PBE run on Cr₃S₄ (C2/m, monoclinic) (remark: not the ground state) finished: density of states within about 0.2 eV of the Fermi energy = 0.498 states/eV per atom, spin polarisation near the Fermi level = 44.30 %, highest spin moment of any atom = 2.929 μ_B; vs experimental value: ordered moment 2.3 μB (monoclinic, for Cr, neutron diffraction)
LDA run on (110)-oriented rutile HfO₂ surface, slab thickness = 10.1 Å finished: EA = 4.57 eV; vs experimental value: HfO2 (phase not stated): electron affinity 2.5 eV
PBE run on NbSe2 (P63/mmc), sheet, 1 layer (remark: doubtful: it includes the strain energy of another functional's geometry) finished: E_form = -0.87 eV/atom
PBEsol run on (110)-oriented zincblende BP surface (F4̄3m, cubic), slab thickness = 6.4 Å (remark: doubtful: it includes the strain energy of another functional's geometry) finished: surface energy per unit area = 2.16 J/m²
PBEsol run on Sr3CrN3 (P63/m), (0001) surface, 10.5 Å film (remark: doubtful) finished: valence band maximum below the vacuum level = 2.58 eV
WC run on HfTiN2 (P2/m), V substituting for Ti (site 2 of 2), 1 in 6 (remark: doubtful: it includes the strain energy of another functional's geometry) finished: substitution energy E_sub = 1.56 eV
PBEsol run on (100)-oriented ZrNiGe₂ surface (Pmn2₁, orthorhombic), slab thickness = 7.8 Å finished: computed band gap = 0.00 eV
PBE+D3(BJ) run on MoSSe (P6̄m2, hexagonal), chlorine-for-selenium substitution (Cl(Se)), on 1 of 8 sublattice sites (remark: doubtful) finished: total magnetization of the cell = 0.220 μ_B, highest spin moment of any atom = 0.045 μ_B
PBEsol run on Al₆N₅P (P3m1, trigonal), neutral vacant nitrogen site (Va(N)) (site 5 of 5), 36-atom supercell finished: density of states within about 0.4 eV of the Fermi energy = 0.167 states/eV per atom
PBE run on Ga2AlAs3 (P3m1), Fe substituting for Ga (site 3 of 4), 1 in 12 finished: a = 4.048 angstrom, lattice parameter c = 20.07 angstrom, ⟨d⟩ from the doped site to its 4 NNs = 2.411 angstrom, per-atom volume change ΔV/V_0 = -0.460 %
PBEsol run on Y2ScIn3N6 (C2) finished: one-third of the trace of the high-frequency dielectric tensor = 9.562, directionally averaged long-wavelength refractive index = 3.092
WC run on Si₇Sb (Amm2, orthorhombic), middle dopant pair finished: computed energy of the lowest unoccupied state relative to the highest occupied state = 0.000 eV
LDA run on SnSSe (Cm), sheet, 2 layers (remark: doubtful) finished: EA = 5.45 eV
r2SCAN+D3(BJ) run on LiCuO (Cmme, orthorhombic), neutral vacant oxygen site (Va(O)), pure-element reservoirs, 24-atom supercell (remark: doubtful: it includes the strain energy of another functional's geometry) finished: formation enthalpy = 4.29 eV
BLYP run on AuZn (P6₃/mmc, hexagonal) (remark: doubtful: the k-mesh, or the interpolation on it, may be too coarse) finished: density of states within about 0.4 eV of the Fermi energy = 0.280 states/eV per atom
PBE run on HgCd₂STe₂ (P3m1, trigonal), bismuth-for-tellurium substitution (Bi(Te)) (next to 1 Cd and 3 Hg), on 1 of 8 sublattice sites finished: substitution energy E_sub = 1.11 eV
PBEsol run on 2H-CuAlO2 (P63/mmc), (11-20) surface, 5.7 Å film finished: EA = 3.18 eV
HSE06@PBE run on (001)-oriented tetragonal SrWO₄ surface, slab thickness = 5.9 Å finished: valence band maximum below the vacuum level = 8.26 eV
LDA run on Zr₃CN₂ (P3̄m1, trigonal) (remark: doubtful: it includes the strain energy of another functional's geometry) finished: E_form = -1.79 eV/atom
rVV10 run on Hf₂ZrS₂Se₄ (Cm, monoclinic), bromine-for-sulfur substitution (Br(S)), on 1 of 6 sublattice sites finished: computed largest spacing between adjacent energy levels near the Fermi level = 0.703 eV, computed energy of the lowest unoccupied state relative to the highest occupied state = 0.000 eV
r2SCAN+rVV10 run on ZrTiSi₂ (Pmn2₁, orthorhombic), germanium-for-silicon substitution (Ge(Si)) (next to 2 Si, 4 Ti and 3 Zr), on 1 of 16 sublattice sites finished: density of states within about 0.4 eV of the Fermi energy = 0.328 states/eV per atom
PBE run on (112̄0)-oriented AlB2-type YB₂ surface, slab thickness = 9.8 Å (remark: doubtful: it includes the strain energy of another functional's geometry) finished: surface energy per unit area = 2.05 J/m²
PET-OMat-S (machine-learned potential) run on 2H-SnS2 (P-3m1) (remark: doubtful: it includes the strain energy of another functional's geometry) finished: E_form = -0.37 eV/atom; vs experimental value: formation enthalpy -148 kJ/mol (CdI2 type)
PBE run on SrCaOsH₆ (F4̄3m, cubic) finished: E_form = -0.58 eV/atom